DFT results

We ran DFT-HSE06 on orthorhombic Sr2MnF6 (space group Cmce) and found that its highest spin magnetic moment among all atomic sites is 4.643 μ_B.